DFT results

PBEsol gives the Co solute atom at the (111) surface of Pt [Fm-3m, No. 225] (unreconstructed, with the B step (close-packed, with a triangular microfacet), on the vicinal (332) surface with terraces 12.8 Å wide, one Co per 8.3 Å of step, with Co as an adatom on the terrace, in an hcp hollow) (remark: not checked against measurements; on a coarse k-mesh) a relative energy ΔE with respect to the preferred terrace adatom site of 0.01 eV. PBEsol predicts that the Pt solute atom at the (111) surface of Cu [Fm-3m, No. 225] (unreconstructed, with the B step (close-packed, with a triangular microfacet), on the vicinal (332) surface with terraces 11.7 Å wide, one Pt per 7.6 Å of step, with Pt as an adatom on the terrace, in an hcp hollow) (remark: not checked against measurements; on a coarse k-mesh) has a relative energy ΔE with respect to the preferred terrace adatom site of 0.02 eV. PBEsol predicts that the solute In on the (111) surface of Rh [Fm-3m] (unreconstructed, with the B step (close-packed, with a triangular microfacet), on the vicinal (332) surface with terraces 12.3 Å wide, one In per 8.0 Å of step, with In as an adatom on the terrace, in an fcc hollow) (remark: not checked against measurements; on a coarse k-mesh) has a relative energy ΔE with respect to the preferred terrace adatom site of 0.02 eV. PBEsol predicts that the Mo solute atom at the (111) surface of Ir [Fm-3m, No. 225] (unreconstructed, with the B step (close-packed, with a triangular microfacet), on the vicinal (332) surface with terraces 12.5 Å wide, one Mo per 8.1 Å of step, with Mo as an adatom on the terrace, in an fcc hollow) (remark: not checked against measurements; on a coarse k-mesh) has a relative energy ΔE with respect to the preferred terrace adatom site of 0.21 eV.